GGA-PBE predicts that the (100) surface of In5N4As [Imm2] (5.5 Å film) has an average nearest-neighbor distance of 2.180 Å, a z_max − z_min of the slab's atomic positions of 4.938 Å and a shortest interatomic distance of 2.099 Å.
HSE06@PBE gives Ca2SbBr [P-6m2, no. 187] a theoretical minimum vertical band gap of 2.158 eV.
HSE06@PBE predicts that the (100) In2SeS surface [Pmn21, no. 31] (4.0 Å slab) has a theoretical minimum vertical band gap of 2.044 eV.
GGA-PBEsol predicts that the (11-20) Sn2SSe surface [R-3m, no. 166] (6.3 Å slab) (remark: doubtful: it includes the strain energy of another functional's geometry) has a surface energy γ of 0.57 J/m2.